Fe4Pt [No. 87], (110) surface, 13.8-Å-thick slab; r2SCAN; avg. NN distance rNN 2.481 Å; film thickness measured between the outermost atomic centers 13.03 Å; min. internuclear distance 2.402 Å
Hf7Ti5N16 [Pm]; r2SCAN; cell volume per atom 11 A^3/atom
Ba3CaZn4Sn4 [No. 12]; PBEsol (remark: doubtful: the cell and its end members may not have kept one structure); E_mix (ref. BaZnSn and CaZnSn, both P63/mmc) 14.25 meV per atom
NaAgIn2Te4 [No. 82], neutral Na-on-Ag antisite defect, supercell size: 32 atoms, reference: pure elements; LDA (remark: doubtful: it includes the strain energy of another functional's geometry); defect formation enthalpy ΔHf -1.4 eV
Rb2NiS2, (010)-oriented film, thickness ≈ 11 Å, indices referred to the ordered cell, O substituted for the outermost S; HSE06; theoretical minimum direct band gap 1.036 eV
Mg12B23C [No. 12], small pair separation; PET-MAD-S 1.6 (machine-learned potential); defect–defect interaction energy (negative if attractive) 0.636 eV
Ru2AlSi [No. 123]; PET-OMAD-S (machine-learned potential); Hill shear modulus 109.9 GPa; VRH Young's modulus 282.8 GPa; stiffness matrix element C11 384.3 GPa; stiffness matrix element C12 145.5 GPa; stiffness matrix element C13 144.8 GPa; stiffness matrix element C33 353.2 GPa
PdNi2AuIn6 [No. 6]; PET-OMat-S (machine-learned potential); cell volume per atom 20 A^3/atom
Bi3Te4 [R-3m]; HSEsol; theoretical E_gap 0.0 eV
Sc3Hf3MnBi2 [No. 189], neutral Hf-site vacancy, calculated in a cell of 27 atoms; HISS; density of states within about 0.4 eV of the Fermi energy 0.407 states/eV per atom; spin polarization around the Fermi energy 34.93 %; net spin magnetisation per cell 4.078 μB; maximum site-projected spin moment 3.700 μB
Ru3Co2 [No. 164], (10-10) surface, 6.8-Å-thick slab; MACE-MPA-0 (machine-learned potential); specific surface energy 2.4 J/m^2
CaNi2Pd2Ga6 [No. 38]; optB88-vdW (remark: doubtful: it includes the strain energy of another functional's geometry); formation enthalpy -0.5 eV atom⁻¹
Ta3Sn [Pm-3n]; WC; density of states within about 0.4 eV of the Fermi energy 1.025 states/eV per atom
YCo3Ir2 [No. 191]; PBEsol; theoretical E_gap 0.0 eV
MnTeMoO6, sheet; optPBE-vdW; maximum site-projected spin moment 4.421 μB
InAl2Se3 [No. 12]; rev-vdW-DF2; electron effective mass m* 0.26 m0
C15 ZrMo2 [Fd-3m], Sc substituting for Zr, 1 in 8; PBEsol; energy of substitution 0.4 eV
AgIn4AlSe8 [No. 111], neutral O in an interstitial position, supercell size: 28 atoms, reference: pure elements; MACE-MPA-0 (machine-learned potential); defect formation enthalpy ΔHf -1.2 eV
Pd3Cu7 [No. 12], (100) surface, 12.9-Å-thick slab; MEAM (force field); specific surface energy 1.7 J/m^2
Zr2Ti3Ir [No. 166], W on the Ti site, on 1 of 12 sublattice sites; TM (remark: doubtful: it includes the strain energy of another functional's geometry); energy of substitution 0.2 eV
K2NbSnO6 [Fm-3m], Ta substituting for Nb, 1 in 4; HSE06; density of states within about 0.4 eV of the Fermi energy 0.406 states/eV per atom
ZnBi2F8 [No. 12], (010) surface, 11.0-Å-thick slab; PET-MAD-S 1.6 (machine-learned potential); specific surface energy 0.5 J/m^2
Mg2CoWO6 [No. 146], neutral Li in an interstitial position, calculated in a cell of 40 atoms; OFR2; theoretical E_LUMO − E_HOMO 0.073 eV
GeTe, neutral Ge-on-Te antisite defect in a sheet, in the tellurium-rich limit, using a cell of 32 atoms; r2SCAN+D3(BJ)-ATM; defect formation enthalpy ΔHf 1.4 eV
LaCuSTe [No. 14]; HSE06; theoretical E_gap 1.1 eV
Cd4Sn5GeO16 [No. 2]; HSE06; a-axis lattice constant 6.291 Å; unit-cell edge length b 6.367 Å; unit-cell parameter c 9.367 Å
Pb2Cd2S3Te [No. 8], (010) surface, 4.1-Å-thick slab; HSEsol+SOC (remark: doubtful: the cells may differ in a second way, such as a distortion that only some of them made, so their differences needn't come from the stated change); theoretical minimum direct band gap 2.714 eV
HgZnSe2 [No. 122], In on the Zn site, on 1 of 8 sublattice sites; PET-MAD-S 1.6 (machine-learned potential); energy of substitution 0.2 eV
CuMnGaS3 [No. 1]; GW (G0W0@r2SCAN); theoretical E_gap 1.4 eV
MgPb3S2Se2 [No. 160], Bi on the Pb site (next to 6 S), on 1 of 12 sublattice sites; PBEsol; energy of substitution 0.9 eV
Nb5Mo4Al [No. 123]; PBEsol (remark: without LO-TO splitting); highest optical phonon frequency at Γ 318 1/cm
La2Pd2Ge, (100)-oriented film, thickness ≈ 11 Å, indices referred to the ordered cell, Y substituted for the outermost La; rev-vdW-DF2; electron work function 3.4 eV